r2SCAN run on L12 ScIr3 (Pm-3m) finished: DOS within ~0.2 eV of E_F = 0.980 states/eV per atom, Fermi-surface average of v_F = 4.218 10⁵ m/s
PBEsol run on WTaN2 (P4/mmm, #123) finished: cell volume per atom = 10.2 Å3/atom
PBEsol run on CrZr10Sb5 (I422, #97), +2% [110] uniaxial strain finished: ⟨ε_⊥⟩ = -0.498 %
BKS (force field) run on rutile-type SiO2, +1.5% [110]/[001] shear strain finished: E_strained − E_unstrained = 1.473 meV per atom, τ_shear = 4.130 GPa
r2SCAN run on InScYN3 (I4mm, #107), under biaxial strain of -1% in the (100) plane finished: lowest zone-center optical phonon frequency (negative if imaginary) = 116.1 cm-1
r2SCAN+SOC run on PbSnGe2 (P-4m2, #115) (remark: doubtful) finished: DOS within ~0.2 eV of E_F = 0.091 states/eV per atom
PBEsol run on ZnCoO2 (P3m1, #156), under biaxial strain of +2.4% in the (0001) plane (remark: doubtful) finished: DOS within ~0.4 eV of E_F = 0.535 states/eV per atom, DOS spin polarization near E_F = -82.67 %
PBE+D3(BJ) run on PtTaS4 (P2/m, #10) finished: d_min(Ta–first shell) = 2.435 Å, first-shell Ta bond distance (max.) = 2.480 Å
revTPSS run on NiCoHfSi2 (I-4m2, #119), under biaxial strain of -2.4% in the (001) plane finished: DOS within ~0.2 eV of E_F = 0.652 states/eV per atom, E_strained − E_unstrained = 14.40 meV per atom, mean biaxial stress (tension positive) = -7.560 GPa
r2SCAN run on α-LiGaO2 (R-3m), +2.4% uniaxial strain along [11-20] finished: electron band mass = 0.41 mₑ
mBJ run on TiGe2N4 (R3m, #160), in the SnGe2N4 lattice finished: calculated band-gap energy = 2.07 eV
PBE run on NiCo2FeB4 (Pm, #6), under biaxial strain of -3% in the (100) plane (remark: doubtful) finished: E_strained − E_unstrained = 21.98 meV per atom